DFT results

optB88-vdW predicts that ordered HgS₀.₇₅Se₀.₂₅ [I4/mmm] has an energy of formation of -0.11 eV per atom. PET-OMat-S (machine-learned potential) gives Zr₂Si [I4/mcm] (+1.6% biaxial strain in the (001) plane, other dimensions held) a lowest optical phonon at the zone centre (negative if imaginary) of 134.8 cm⁻¹. r²SCAN+D3(BJ)-ATM gives AlB₂N₂P [P3m1] a calculated band gap of 0.00 eV. HSE06 predicts that Zr₆N [P3̄1m] (remark: without LO-TO splitting) has a top optical phonon of 498 cm⁻¹. HSE06 predicts that rutile (TiO₂) has a lowest optical phonon at the zone centre (negative if imaginary) of 76.33 cm⁻¹. SevenNet-0+D3(BJ) (machine-learned potential) predicts that SnAl₂BaO₆ [P3̄m1] (remark: without LO-TO splitting) has a top optical phonon of 964 cm⁻¹. HSE06 predicts that Rb3LuBrCl5 [P1] has a calculated band gap of 5.99 eV. HSEsol gives NbHfC₂ [R3̄m] (+2% biaxial strain in the (11-20) plane) a mean Fermi velocity of 7.274 10⁵ m/s. HSE06 predicts that Zn₃BeSe₃Te [Pmm2] has a calculated smallest direct gap of 2.312 eV. r²SCAN+SOC predicts that GaV₄SiC₂ [P6̄m2] has a volume of 11.5 Å³ per atom. r2SCAN gives ZnCs₂Cl₅ [P4/mmm] a volume of 32.4 Å³ per atom. HSE06 predicts that Cs₂SeS₂ [Cmc2₁] has a volume of 36.7 Å³ per atom. HSE06 gives MnLiCsTe₂ [I4̄m2] (+1.6% biaxial strain in the (001) plane) (remark: not the ground state) a lowest optical phonon at the zone centre (negative if imaginary) of 42.48 cm⁻¹. LDA predicts that Ga₃BP₄ [P4̄m2] has a hole mass (harmonic mean over directions) of 0.228 m_e, a shear modulus (Hill average) of 62.57 GPa, a Young's modulus (Hill average) of 156.9 GPa, an elastic constant C11 of 193.8 GPa and an elastic constant C12 of 43.23 GPa. HSE06 gives Al₂In₂P₃Sb [Cm] a calculated band gap of 1.41 eV. HSEsol gives ScNi4Ga [Cmmm] a volume of 12.7 Å³ per atom.